| crystal | space group | theory | result |
|---|---|---|---|
| Li3U2PuS6 | C2/m | r2SCAN meta-GGA | number of 3p electrons per sulfur atom in filled states 4.7; centre of gravity of the occupied S 3p states with respect to the Fermi energy -3.90 eV |
| V4GeAsN2 | P-6m2, hexagonal | r2SCAN meta-GGA | number of 3d electrons per vanadium atom in filled states 3.8; centre of gravity of the occupied V 3d states with respect to the Fermi energy -2.69 eV; number of 4s electrons per germanium atom in filled states 1.5; centre of gravity of the occupied Ge 4s states with respect to the Fermi energy -9.12 eV; number of 4p electrons per germanium atom in filled states 2.9; centre of gravity of the occupied Ge 4p states with respect to the Fermi energy -3.69 eV |
| K2ScNpSe4 | P2/m, monoclinic | r2SCAN+rVV10 | number of 4p electrons per selenium atom in filled states 4.8; selenium 4p band centre (filled states only, valence band top at zero) -3.15 eV |
| Gd4IrCd | F-43m, cubic | r2SCAN meta-GGA | number of 5d electrons per gadolinium atom in filled states 2.2; centre of gravity of the occupied Gd 5d states with respect to the Fermi energy -1.64 eV; number of 4f electrons per gadolinium atom in filled states 7.0; centre of gravity of the occupied Gd 4f states with respect to the Fermi energy -5.39 eV; number of 5d electrons per iridium atom in filled states 8.0; centre of gravity of the occupied Ir 5d states with respect to the Fermi energy -2.78 eV |
| Ta4CrMn | P4/mmm, tetragonal | r2SCAN meta-GGA | number of 5d electrons per tantalum atom in filled states 4.0; centre of gravity of the occupied Ta 5d states with respect to the Fermi energy -2.19 eV; number of 3d electrons per chromium atom in filled states 5.3; centre of gravity of the occupied Cr 3d states with respect to the Fermi energy -1.40 eV; number of 3d electrons per manganese atom in filled states 6.0; centre of gravity of the occupied Mn 3d states with respect to the Fermi energy -1.76 eV |
| TcP4 | Pbca, orthorhombic | r2SCAN meta-GGA | number of 4d electrons per technetium atom in filled states 6.3; technetium 4d band centre (filled states only, valence band top at zero) -2.36 eV; number of 3p electrons per phosphorus atom in filled states 3.4; phosphorus 3p band centre (filled states only, valence band top at zero) -4.80 eV |
| CrZrTiO6 | P42nm | r2SCAN+U | number of 2p electrons per oxygen atom in filled states 4.9; oxygen 2p band centre (filled states only, valence band top at zero) -2.90 eV |
| YNiPdSi2 | I-4m2, tetragonal | r2SCAN meta-GGA | number of 4d electrons per yttrium atom in filled states 2.2; centre of gravity of the occupied Y 4d states with respect to the Fermi energy -2.74 eV; number of 3d electrons per nickel atom in filled states 8.9; centre of gravity of the occupied Ni 3d states with respect to the Fermi energy -2.03 eV; number of 4d electrons per palladium atom in filled states 9.2; centre of gravity of the occupied Pd 4d states with respect to the Fermi energy -4.32 eV |
| NaV2SbO8 | C2/m, monoclinic | r2SCAN meta-GGA | number of 2p electrons per oxygen atom in filled states 4.8; oxygen 2p band centre (filled states only, valence band top at zero) -2.13 eV |
| BaAlGe | P-6m2, hexagonal | r2SCAN meta-GGA | number of 4p electrons per germanium atom in filled states 3.5; centre of gravity of the occupied Ge 4p states with respect to the Fermi energy -2.73 eV |
| LaNiRhGa2 | P4/nmm, tetragonal | r2SCAN meta-GGA | number of 4d electrons per rhodium atom in filled states 8.4; centre of gravity of the occupied Rh 4d states with respect to the Fermi energy -2.51 eV; number of 4s electrons per gallium atom in filled states 1.2; centre of gravity of the occupied Ga 4s states with respect to the Fermi energy -6.59 eV; number of 4p electrons per gallium atom in filled states 2.2; centre of gravity of the occupied Ga 4p states with respect to the Fermi energy -2.77 eV |
| K3Bi2V3O12 | C2/c, monoclinic | r2SCAN meta-GGA | number of 3d electrons per vanadium atom in filled states 3.0; vanadium 3d band centre (filled states only, valence band top at zero) -3.27 eV; number of 2p electrons per oxygen atom in filled states 4.9; oxygen 2p band centre (filled states only, valence band top at zero) -2.32 eV |
| Sc4RhIn12 | Im-3m | r2SCAN meta-GGA | number of 5p electrons per indium atom in filled states 2.1; centre of gravity of the occupied In 5p states with respect to the Fermi energy -3.38 eV |
| Ba2SrSbO6 | Fm-3m, cubic | r2SCAN meta-GGA | number of 2p electrons per oxygen atom in filled states 5.2; centre of gravity of the occupied O 2p states with respect to the Fermi energy -1.52 eV |
| PdPtCuAg | R3m, rhombohedral | r2SCAN meta-GGA | number of 4d electrons per palladium atom in filled states 9.4; centre of gravity of the occupied Pd 4d states with respect to the Fermi energy -2.46 eV; number of 5d electrons per platinum atom in filled states 9.1; centre of gravity of the occupied Pt 5d states with respect to the Fermi energy -3.13 eV; number of 3d electrons per copper atom in filled states 9.8; centre of gravity of the occupied Cu 3d states with respect to the Fermi energy -2.13 eV |
| ordered ScIn0.25Ga0.75 | Pmm2, orthorhombic | r2SCAN meta-GGA | number of 4s electrons per gallium atom in filled states 1.2; centre of gravity of the occupied Ga 4s states with respect to the Fermi energy -6.34 eV; number of 4p electrons per gallium atom in filled states 2.6; centre of gravity of the occupied Ga 4p states with respect to the Fermi energy -2.14 eV |
| RbPdI2Br6 | P1, triclinic | r2SCAN+rVV10 | number of 4p electrons per rubidium atom in filled states 6.0; rubidium 4p band centre (filled states only, valence band top at zero) -10.35 eV; number of 4d electrons per palladium atom in filled states 8.7; palladium 4d band centre (filled states only, valence band top at zero) -3.23 eV; number of 5p electrons per iodine atom in filled states 4.8; iodine 5p band centre (filled states only, valence band top at zero) -2.11 eV |
| Rh2Ga9 | Pc | r2SCAN meta-GGA | number of 4d electrons per rhodium atom in filled states 8.3; centre of gravity of the occupied Rh 4d states with respect to the Fermi energy -3.32 eV; number of 4s electrons per gallium atom in filled states 1.1; centre of gravity of the occupied Ga 4s states with respect to the Fermi energy -6.36 eV; number of 4p electrons per gallium atom in filled states 1.9; centre of gravity of the occupied Ga 4p states with respect to the Fermi energy -4.20 eV |
| Ti6PtSn | Pm-3 | r2SCAN meta-GGA | number of 5p electrons per tin atom in filled states 3.3; centre of gravity of the occupied Sn 5p states with respect to the Fermi energy -3.15 eV |
| K2Tl(CO3)2 | C2/m, monoclinic | r2SCAN meta-GGA | number of 3p electrons per potassium atom in filled states 6.0; centre of gravity of the occupied K 3p states with respect to the Fermi energy -12.42 eV; number of 6s electrons per thallium atom in filled states 1.4; centre of gravity of the occupied Tl 6s states with respect to the Fermi energy -3.89 eV; number of 6p electrons per thallium atom in filled states 0.6; centre of gravity of the occupied Tl 6p states with respect to the Fermi energy -5.24 eV |
| Y6AlSi2 | Immm | r2SCAN meta-GGA | number of 4d electrons per yttrium atom in filled states 2.0; centre of gravity of the occupied Y 4d states with respect to the Fermi energy -1.53 eV; number of 3p electrons per aluminum atom in filled states 2.5; centre of gravity of the occupied Al 3p states with respect to the Fermi energy -1.62 eV; number of 3p electrons per silicon atom in filled states 3.1; centre of gravity of the occupied Si 3p states with respect to the Fermi energy -2.57 eV |
| RaPt2S4 | P21/m, monoclinic | r2SCAN meta-GGA | number of 5d electrons per platinum atom in filled states 8.7; platinum 5d band centre (filled states only, valence band top at zero) -2.71 eV; number of 3p electrons per sulfur atom in filled states 4.6; sulfur 3p band centre (filled states only, valence band top at zero) -3.53 eV |
| BaIn3Ga | I4mm, tetragonal | r2SCAN meta-GGA | number of 4s electrons per gallium atom in filled states 1.1; centre of gravity of the occupied Ga 4s states with respect to the Fermi energy -6.60 eV; number of 4p electrons per gallium atom in filled states 2.4; centre of gravity of the occupied Ga 4p states with respect to the Fermi energy -2.92 eV |
| Ti4Sn2BN | P-3m1, trigonal | r2SCAN meta-GGA | number of 2p electrons per boron atom in filled states 2.7; centre of gravity of the occupied B 2p states with respect to the Fermi energy -2.12 eV; number of 2p electrons per nitrogen atom in filled states 4.1; centre of gravity of the occupied N 2p states with respect to the Fermi energy -5.53 eV |
| RbTlMnCl4 | P21/m, monoclinic | r2SCAN+U+rVV10 | number of 4p electrons per rubidium atom in filled states 6.0; rubidium 4p band centre (filled states only, valence band top at zero) -9.22 eV; number of 6s electrons per thallium atom in filled states 2.0; thallium 6s band centre (filled states only, valence band top at zero) -3.04 eV; number of 6p electrons per thallium atom in filled states 0.7; number of 3d electrons per manganese atom in filled states 5.2 |
| Sc5Au2Sb | I4/mcm, tetragonal | r2SCAN meta-GGA | number of 5p electrons per antimony atom in filled states 4.1; centre of gravity of the occupied Sb 5p states with respect to the Fermi energy -3.21 eV |
| CaAg2Ge2 | I4/mmm, tetragonal | r2SCAN meta-GGA | number of 4d electrons per silver atom in filled states 9.8; centre of gravity of the occupied Ag 4d states with respect to the Fermi energy -5.12 eV; number of 4s electrons per germanium atom in filled states 1.5; centre of gravity of the occupied Ge 4s states with respect to the Fermi energy -8.76 eV; number of 4p electrons per germanium atom in filled states 3.5; centre of gravity of the occupied Ge 4p states with respect to the Fermi energy -2.83 eV |
| Pd15CuZn4 | P4/mmm | r2SCAN meta-GGA | number of 4d electrons per palladium atom in filled states 9.4; centre of gravity of the occupied Pd 4d states with respect to the Fermi energy -2.65 eV; number of 3d electrons per copper atom in filled states 9.7; centre of gravity of the occupied Cu 3d states with respect to the Fermi energy -2.19 eV; number of 3d electrons per zinc atom in filled states 10; centre of gravity of the occupied Zn 3d states with respect to the Fermi energy -7.02 eV |
| RuRh8 | I4/mmm, tetragonal | r2SCAN meta-GGA | number of 4d electrons per ruthenium atom in filled states 7.1; centre of gravity of the occupied Ru 4d states with respect to the Fermi energy -3.31 eV; number of 4d electrons per rhodium atom in filled states 8.1; centre of gravity of the occupied Rh 4d states with respect to the Fermi energy -3.17 eV |
| Sr6BiSb2I3 | C2/m, monoclinic | r2SCAN+rVV10 | number of 5p electrons per antimony atom in filled states 5.0; antimony 5p band centre (filled states only, valence band top at zero) -0.82 eV; number of 5p electrons per iodine atom in filled states 5.7; iodine 5p band centre (filled states only, valence band top at zero) -4.08 eV |
| Sr2InGe | Amm2, orthorhombic | r2SCAN meta-GGA | number of 5s electrons per indium atom in filled states 1.4; centre of gravity of the occupied In 5s states with respect to the Fermi energy -5.21 eV; number of 5p electrons per indium atom in filled states 2.7; centre of gravity of the occupied In 5p states with respect to the Fermi energy -1.50 eV; number of 4s electrons per germanium atom in filled states 1.6; centre of gravity of the occupied Ge 4s states with respect to the Fermi energy -7.79 eV |
| SrNi2Pt3 | P6/mmm, hexagonal | r2SCAN meta-GGA | number of 3d electrons per nickel atom in filled states 8.8; centre of gravity of the occupied Ni 3d states with respect to the Fermi energy -1.55 eV; number of 5d electrons per platinum atom in filled states 9.1; centre of gravity of the occupied Pt 5d states with respect to the Fermi energy -3.45 eV |